Computed values

KLiSrBr4 (space group P21/m)
functional: HSE06 hybrid DFT
theoretical least direct gap: 5.36 eV
theoretical band gap with spin-orbit coupling: 5.29 eV

tetragonal TiAg2 (space group P4/nmm)
functional: r2SCAN meta-GGA
electrons per atom (filled shells, Ti 3d): 2.9
band centre from the Fermi level (filled shells, Ti 3d): -1.27 eV
electrons per atom (filled shells, Ag 4d): 9.8
band centre from the Fermi level (filled shells, Ag 4d): -4.86 eV

Cs2KSn2Cl7 (space group I4/mmm)
functional: r2SCAN+rVV10
electron effective mass: 0.37 m_e

tetragonal CrNi6Au (space group P4/mmm)
functional: r2SCAN meta-GGA
states at Fermi level with spin-orbit coupling: 0.93 per eV per atom

triclinic C11H16N2O3 (space group P-1)
functional: r2SCAN+rVV10
electron density of states mass: 21 m_e
effective density of conduction states at 300 K: 2.3e+21 per cm³
distance to the next conduction band: 0.00 eV
hole mass: 3.8 m_e
hole density of states mass: 7.3 m_e
effective density of valence states at 300 K: 5e+20 per cm³

orthorhombic CaZn (space group Pnma)
functional: r2SCAN meta-GGA
reflectance (450 nm): 67 %
reflectance (550 nm): 73 %
reflectance (633 nm): 74 %
reflectance (650 nm): 75 %

tetragonal La5PdSe4 (space group I4/mmm)
functional: r2SCAN+rVV10
shear modulus: 32.7 GPa
Young's modulus: 85.3 GPa
Poisson ratio: 0.31
density: 6.61 g/cm³
hydrostatic bulk modulus: 73.3 GPa
universal anisotropy index: 1.8

orthorhombic NbRu6In5 (space group Cmmm)
functional: r2SCAN meta-GGA
interband ε2 (0.5 eV): 46
interband ε2 (0.75 eV): 23
interband ε2 (1 eV): 16
interband ε2 (1.25 eV): 13
interband ε2 (1.5 eV): 13
interband ε2 (2 eV): 20

triclinic Rb2(C6HO4Cl2)2(C6H2O4Cl2)·6H2O (space group P-1)
functional: r2SCAN+rVV10
gap slope with pressure: 49.3 meV/GPa
theoretical gap slope with log volume: -1.03 eV
theoretical least direct gap slope with log volume: -1.03 eV
hydrostatic bulk modulus: 20.9 GPa

tetragonal TaGa2Al (space group I-4m2)
functional: r2SCAN meta-GGA
electrons per atom (filled shells, Al 3p): 2.0
band centre from the Fermi level (filled shells, Al 3p): -4.75 eV

monoclinic CuVO(SeO3)2 (space group P2_1/c)
functional: r2SCAN+rVV10
bulk modulus: 41 GPa

orthorhombic Ti6Mn5Fe (space group Immm)
functional: r2SCAN meta-GGA
magnetic moment: 0.4 μB/atom

orthorhombic TlAcFe2O6 (space group Imm2)
functional: HSE06 hybrid DFT
theoretical band gap: 1.7 eV

monoclinic SrAg2SiSe2S2 (space group C2)
functional: r2SCAN + SOC
valence spin splitting: 0.00 meV
valence spin splitting coefficient α: 0.06 eV Å
conduction spin splitting: 0.00 meV
conduction spin splitting coefficient α: 0.05 eV Å

triclinic C8H10Cd2N4O10S (space group P-1)
functional: r2SCAN meta-GGA
r2SCAN gap without the coupling: 4.32 eV

orthorhombic ditantalum carbide (space group Pnnm)
functional: r2SCAN meta-GGA
states at the Fermi level: 0.23 per eV per atom

CsCl-type IrGa (space group Pm-3m)
functional: r2SCAN meta-GGA
mean Bader charge (Ir): -0.88 e
mean Bader charge (Ga): 0.88 e

Ni2TiSi (space group P63/mmc)
functional: r2SCAN meta-GGA
colour CIELAB (L*): 77
colour CIELAB (a*): -3
colour CIELAB (b*): -4
colour CIELAB (C*): 5

LaAuSi2 (space group Cmcm)
functional: r2SCAN meta-GGA
plasma frequency: 4.16 eV
rms Fermi velocity: 6.68 ×10⁵ m/s
resistivity times mean free path: 19.7 ×10⁻¹⁶ Ω m²
lowest plasma frequency: 3.83 eV
highest plasma frequency: 4.47 eV
resistivity times mean free path along best axis: 18.1 ×10⁻¹⁶ Ω m²

triclinic SrAgP3O9 (space group P-1)
functional: r2SCAN meta-GGA
energy above hull: 0.0 meV/atom
cohesive energy: 5.26 eV/atom
density: 3.81 g/cm³

SrPdTl2 (space group Cmcm)
functional: r2SCAN meta-GGA
states at the Fermi level per eV per atom of its element (Sr 4d): 0.37
states at the Fermi level per eV per atom of its element (Pd 4d): 0.21
states at the Fermi level per eV per atom of its element (Tl 6s): 0.087
states at the Fermi level per eV per atom of its element (Tl 6p): 0.61

rhombohedral Ag7MgF12 (space group R-3)
functional: r2SCAN meta-GGA
states at the Fermi level: 0.29 per eV per atom

AgGeO3 (space group Pmma)
functional: HSE06 hybrid DFT
theoretical band gap: 2.2 eV

Hf6MoZn5 (space group Cmmm)
functional: r2SCAN meta-GGA
nearest neighbours (Hf–Zn): 2.80 Å
nearest neighbours (Hf–Mo): 2.83 Å

La6AgAu5 (space group Immm)
functional: r2SCAN meta-GGA
states at Fermi level with spin-orbit coupling: 0.75 per eV per atom

orthorhombic AuF4 (space group Fdd2)
functional: r2SCAN meta-GGA
electrons per atom (filled shells, Au 5d): 8.3
band centre from the valence band top (filled shells, Au 5d): -4.32 eV
electrons per atom (filled shells, F 2p): 5.5
band centre from the valence band top (filled shells, F 2p): -2.82 eV

monoclinic CeCuSe2 (space group P2_1/c)
functional: r2SCAN meta-GGA
hole mass (at 18° from the normal to the ab plane): 2.4 m_e
hole mass (at 18° from a): 10 m_e
hole mass (along b): 15 m_e

trigonal Cs3Cd2PuBr9 (space group P-3m1)
functional: r2SCAN+rVV10
volume: 36 Å³/atom

monoclinic C7H10O4S2 (space group Cc)
functional: r2SCAN+rVV10 shifted to the HSE06 gap
onset of direct absorption at 1 per μm: 4.42 eV
theoretical onset above band gap: 0.06 eV
onset of direct absorption at 10 per μm: 4.53 eV
direct absorption at 589 nm: 0.00 per μm
efficiency of an ideal solar cell 0.5 μm thick by direct absorption: 0.0 %

tetragonal Sr2Pd3CuAl4 (space group P-4m2)
functional: r2SCAN meta-GGA
mean Bader charge (Sr): 1.38 e
mean Bader charge (Pd): -2.27 e
mean Bader charge (Cu): -1.14 e
mean Bader charge (Al): 1.30 e

orthorhombic MgCoF5 (space group Immm)
functional: r2SCAN+U
nearest neighbours (Co–F): 1.85 Å
nearest neighbours (Mg–F): 1.90 Å

tetragonal Ba2Au4InBi3 (space group P-4m2)
functional: HSE06 hybrid DFT
theoretical band gap: 0.0 eV